Computed values

compound & symmetry & case & functional & remark & substitution energy E_sub [eV] \\
\hline
Ge4P2BrCl & - & tellurium incorporated on the chlorine sublattice in a sheet, 1 in 4 & PBEsol & - & 1.72 \\
VNbTi2O8 & P1 & lead incorporated on the titanium sublattice (site 2 of 2), 1 in 6 & LDA & - & 5.81 \\
MoHfAs4 & Cm & antimony incorporated on the arsenic sublattice (next to 3 As, 2 Hf and 3 Mo), 1 in 24 & LDA & doubtful: it includes the strain energy of another functional's geometry & 0.50 \\
SrBaNBr & R3m & carbon incorporated on the nitrogen sublattice, 1 in 7 & MACE-MPA-0 (machine-learned potential) & - & 2.78 \\
ordered Mg0.5Zn0.5O & P3m1 & bromine incorporated on the oxygen sublattice (site 6 of 6), 1 in 18 & r2SCAN & doubtful: it includes the strain energy of another functional's geometry & 3.75 \\
trinickel tellurate (Ni3TeO6) & R3 & iron incorporated on the nickel sublattice (site 3 of 3), 1 in 12 & PBEsol & - & 0.10 \\
fluorite-type barium difluoride & - & lead incorporated on the barium sublattice, 1 in 8 & vdW-DF-C09 & - & 5.04 \\
Bi2Sb2SeTe5 & - & tin incorporated on the antimony sublattice in a sheet, 1 in 4 & PBEsol+D3(BJ) & doubtful: it includes the strain energy of another functional's geometry & -0.03 \\
Ga4AsPSb2 & Pm & sulfur incorporated on the phosphorus sublattice, 1 in 4 & r²SCAN+D4 & doubtful: it includes the strain energy of another functional's geometry & 0.32 \\
Ga2S2Te & I41md & tin incorporated on the gallium sublattice, 1 in 12 & LDA & doubtful: it includes the strain energy of another functional's geometry & 1.72 \\
AgAl5 & P2/m & Ti substituting for Al (next to 1 Ag and 11 Al), 1 in 30 & BLYP & doubtful: it includes the strain energy of another functional's geometry & -0.81 \\
InGa2N3 & P3m1 & Sb substituting for In (site 2 of 2), 1 in 6 & optB88-vdW & doubtful: it includes the strain energy of another functional's geometry & 1.95 \\
ordered W0.5Mo0.5O3 & P4cc & nitrogen incorporated on the oxygen sublattice (next to 1 W), 1 in 24 & PBE & doubtful: it includes the strain energy of another functional's geometry & 4.65 \\
HfZr3N4 & P-6m2 & O substituting for N (next to 3 Hf and 3 Zr), 1 in 16 & PBE & doubtful & -1.69 \\
TiSnSe4 & P2/m & P substituting for Se (next to 1 Sn and 2 Ti), 1 in 16 & optB88-vdW & doubtful: it includes the strain energy of another functional's geometry & 1.24 \\
In2Te2S & Cm & silicon incorporated on the indium sublattice (next to 1 S and 3 Te), 1 in 12 & PET-OMAD-S (machine-learned potential) & - & 0.91 \\
titanium orthosilicate (TiSiO4) & C2 & boron incorporated on the silicon sublattice, 1 in 6 & SevenNet-l3i5 (machine-learned potential) & - & 3.26 \\
4H-Ag & P63/mmc & Cd substituting for Ag (site 2 of 2), 1 in 36 & PBEsol & doubtful: it includes the strain energy of another functional's geometry & -0.32 \\
Pb7S5Te2 & P-1 & copper incorporated on the lead sublattice (next to 5 S and 1 Te), 1 in 14 & WC & doubtful: it includes the strain energy of another functional's geometry & 1.98 \\
SnSb2Se2Te2 & R3m & Li substituting for Sn, 1 in 4 & PET-OMat-S (machine-learned potential) & doubtful: it includes the strain energy of another functional's geometry & -0.87 \\
Sc3Y2N5 & C2/m & hafnium incorporated on the scandium sublattice (site 1 of 2), 1 in 9 & r²SCAN+rVV10 & doubtful: it includes the strain energy of another functional's geometry & -0.63 \\
ordered In0.5Ga0.5N & Cm & iron incorporated on the gallium sublattice (site 1 of 3), 1 in 9 & PBE & doubtful & 1.71 \\
ordered Ge0.375Si0.625 & R3m & bismuth incorporated on the germanium sublattice (site 2 of 3), 1 in 12 & RPBE & doubtful: it includes the strain energy of another functional's geometry & 1.57 \\
TiTaSi4 & F222 & Sc substituting for Ti, 1 in 6 & PBEsol & - & 0.48 \\